Simulation summary

Q: What does ωB97M-V/C-PCM//B3LYP-D4 with no outer waters give for the aqueous equilibrium [Zn(H2O)6]²⁺ + C2H4NO2⁻ ⇌ [Zn(C2H4NO2)(H2O)4]⁺ + 2 H2O (ligand, in any protonation state: acetohydroxamate) (remark: the same calculation in ωB97M-V/SMD missed its lab check)?
A: The log stability constant (log₁₀ K) at 25 °C is 21.7.

Task: estimate the rev-vdW-DF2 result for CH3CH2CH adsorbed on Ni-terminated δ-Ni2Si(100) (axes b < a < c).
Answer: sum of net atomic Bader charges over the adsorbate -0.75 e, change in work function due to adsorption of one adsorbate per 1.05 nm² -0.25 eV and highest adsorbate normal-mode frequency (harmonic approximation) 3005 cm⁻¹